(110)-oriented silicon in which every top surface atom carries one H atom, etch step (*Si)(*SiH)2SiI + I2(g) → (*Si)(*SiH)SiI2 + *SiHI (I2 breaking the Si-Si chain bond), periodic slab with a lateral area of 1.25 nm²
functional: HSE06-D3(BJ)//r²SCAN+rVV10
remark: not checked against measurements
adsorption energy before reaction (negative if bound): -0.55 eV
reaction energy (from the separated reactants to the product): 1.09 eV
reaction energy (from the separated reactants to the product, at the best site found): 0.48 eV

H-covered 4H-SiC(000-1) with one adatom bound to each topmost C, etch step H2O2(g) → H2O (near the surface, with no covalent bond to it) + O (on the site's neighbour Si and a further C), with the surface's Si-C parted (the first reaction of H2O2 near the C-Si back bond of (*Si)3CH), periodic slab with a lateral area of 0.98 nm²
functional: rev-vdW-DF2//r²SCAN+rVV10
remark: not checked against measurements; on the hexagonally stacked one of this polytype's two terraces
adsorption energy before reaction (negative if bound): -0.20 eV
reaction energy (from the separated reactants to the product): -2.01 eV

bare, siloxane-bridged (0001) surface of α-quartz SiO2, reaction H2 → H* + H* (dissociative adsorption), periodic cell with a 1.44 nm² cross section
functional: rev-vdW-DF2//r²SCAN+rVV10
remark: not checked against measurements
adsorption energy before reaction (negative if bound): -0.05 eV
reaction energy (from the separated reactants to the product, at the best site found): 0.29 eV

(110)-oriented CuCl surface, ligand transfer Cl* + Zn(C2H5)2 → C2H5* + ZnCl(C2H5), which hands C2H5 to a top Cu atom (originally bonded to 3 Cl), lateral cell area of 1.60 nm²
functional: rev-vdW-DF2//r²SCAN+rVV10
remark: not checked against measurements; the whole slab distorted, so it may not be the real surface
adsorption energy before reaction (negative if bound): -0.61 eV
reaction energy (from the separated reactants to the adsorbed products, before desorption): -0.15 eV
reaction energy (from the separated reactants to the separated products, in the surface's lowest form found): -0.07 eV

otherwise H-passivated diamond(001)-2×1, reaction NH3(g) → NH2* + H* (dissociative adsorption) at the two atoms of one dimer (bare C and bare C), 1.01 nm² slab cell
functional: HSE06-D3(BJ)//r²SCAN+rVV10
remark: not checked against measurements
adsorption energy before reaction (negative if bound): -0.23 eV
reaction energy (from the separated reactants to the product): -2.99 eV

fivefold site on the (01-12) surface of GaF3, ligand transfer F* + AlCl(CH3)2 → Cl* + AlF(CH3)2, which hands Cl to a top Ga atom (originally bonded to 5 F; already with 2 Cl in place of as many F), lateral cell area of 2.01 nm²
functional: RPBE//r²SCAN+rVV10
remark: not checked against measurements
adsorption energy before reaction (negative if bound): -0.97 eV

monoclinic HfO2(-111) with hydroxyl coverages of 2.3 OH/nm² (terminal) and 2.3 OH/nm² (bridging), reaction O-H* + Sb(OEt)3 → O-Sb(OEt)2* + EtOH (first ligand exchange), 1.31 nm² slab cell
functional: r²SCAN+rVV10
remark: not checked against measurements; other bonds change too
adsorption energy before reaction (negative if bound): -2.50 eV
reaction energy (from the separated reactants to the separated products): -1.14 eV
reaction energy (from the separated reactants to the adsorbed products, before desorption): -2.25 eV
desorption energy of the gaseous product: 1.11 eV

OH- and H-covered (10-10) face of AlN (one OH on each topmost aluminum, one H on each topmost nitrogen), etch step *Al + *NH2 + HCl(g) → *Al-Cl + NH3(g) (HCl turning NH2 into NH3; once the site has reacted with 1 HCl), periodic slab with a lateral area of 0.93 nm²
functional: rev-vdW-DF2//r²SCAN+rVV10
remark: not checked against measurements; the surface is metastable, as it has a lower form
adsorption energy before reaction (negative if bound): -0.44 eV

Si0.5Ge0.5(100)-(2×1), with one F on each dimer atom, etch step (*Ge)(*Si)GeF2 + HF(g) → (*Si)GeF3 + *GeH (HF breaking the Ge-Ge back bond; once the site has reacted with 1 F2), at the Ge that starts bonded to F at 1.72, F at 1.78, Si at 2.40 and Ge at 2.43 Å, whose 2.43 Å bond breaks, 1.22 nm² cell
functional: rev-vdW-DF2//r²SCAN+rVV10
remark: not checked against measurements; one random arrangement of the alloy
adsorption energy before reaction (negative if bound): -0.48 eV
reaction energy (from the separated reactants to the product): 0.14 eV

(100)-oriented LiF surface, ligand transfer F* + HCOOH → HCOO* + HF, which hands HCOO to a top Li atom (originally bonded to 5 F), lateral cell area of 1.18 nm²
functional: HSE06-D3(BJ)//r²SCAN+rVV10
remark: not checked against measurements
adsorption energy before reaction (negative if bound): -0.67 eV

unpassivated Co(0001) surface, reaction NH3 → NH2* + H* (dissociative adsorption), 0.84 nm² slab cell
functional: RPBE//r²SCAN+rVV10
remark: not checked against measurements
adsorption energy before reaction (negative if bound): -0.42 eV
reaction energy (from the separated reactants to the product): -0.08 eV
reaction energy (from the separated reactants to the product, at the best site found): -0.16 eV

clean GaN(10-10) (ε∥ = +1.5%), reaction NH3(g) → NH2* + H* (dissociative adsorption; NH2 goes to the Ga atom and H to the N atom) at two bonded surface atoms (bare Ga and bare N), 1.35 nm² slab cell
functional: HSE06-D3(BJ)//r²SCAN+rVV10
remark: not checked against measurements
adsorption energy before reaction (negative if bound): -1.59 eV
reaction energy (from the separated reactants to the product): -1.99 eV

(111)-oriented BaF2 surface, ligand transfer F* + AlCl(CH3)2 → CH3* + AlFCl(CH3), which hands CH3 to a top Ba atom (originally bonded to 7 F), lateral cell area of 1.48 nm²
functional: rev-vdW-DF2//r²SCAN+rVV10
remark: not checked against measurements
adsorption energy before reaction (negative if bound): -1.86 eV
reaction energy (from the separated reactants to the separated products): 1.19 eV
reaction energy (from the separated reactants to the adsorbed products, before desorption): -0.89 eV
desorption energy of the gaseous product: 2.08 eV

clean InN (11-20), reaction N2H4(g) → NH2* + NH2* (dissociative adsorption; NH2 goes to the N atom and NH2 to the In atom) at two bonded surface atoms (bare In and bare N), 1.40 nm² slab cell
functional: RPBE//r²SCAN+rVV10
remark: not checked against measurements
adsorption energy before reaction (negative if bound): -1.05 eV
reaction energy (from the separated reactants to the product): -0.83 eV

hydroxylated rutile-SnO2(110) carrying 4.7 terminal OH nm⁻² and 4.7 bridging OH nm⁻², reaction O-H* + SnBr4 → O-SnBr3* + HBr (first ligand exchange), 1.29 nm² slab cell
functional: HSE06-D3(BJ)//r²SCAN+rVV10
remark: not checked against measurements; sensitive to the slab's thickness
adsorption energy before reaction (negative if bound): -0.86 eV
reaction energy (from the separated reactants to the separated products): 0.04 eV
reaction energy (from the separated reactants to the adsorbed products, before desorption): -0.38 eV
desorption energy of the gaseous product: 0.42 eV

wurtzite-phase ZnO(0001) ALD starting surface with 5.6 bridging hydroxyls (OH) per nm², reaction O-Sn(iPr)(NMe2)2* + H2O → O-Sn(iPr)(NMe2)(OH)* + HNMe2 (co-reactant's ligand exchange; following O-H* + Sn(iPr)(NMe2)3 → O-Sn(iPr)(NMe2)2* + HNMe2; the grafted Sn is bonded to one O and one OH of the surface), 1.08 nm² slab cell
functional: r²SCAN+rVV10
remark: not checked against measurements; the polar slab has an unscreened field
adsorption energy before reaction (negative if bound): -1.19 eV
reaction energy (from the separated reactants to the separated products): -0.04 eV
reaction energy (from the separated reactants to the separated products, at the best site found): -0.89 eV
reaction energy (from the separated reactants to the adsorbed products, before desorption): -1.04 eV
desorption energy of the gaseous product: 1.00 eV